DFT results

Mg2PbSnS4 (space group P2/m, #10)
functional: PBEsol0
calculated band gap Eg: 1.67 eV